Computed values

We ran DFT (r2SCAN) on Nb2NiPd (P4/mmm) and found that its abs. cross section per particle volume (small sphere in water, 400–700 nm) is 14 μm²/μm³ and its abs. cross section per particle volume (small sphere in water, 700–1350 nm) is 3.4 μm²/μm³.
When Sc2ZrPd3 (Cmmm) is calculated with DFT (r2SCAN), the abs. cross section per particle volume (small sphere in water, 400–700 nm) is 29 μm²/μm³ and the abs. cross section per particle volume (small sphere in water, 700–1350 nm) is 6.0 μm²/μm³.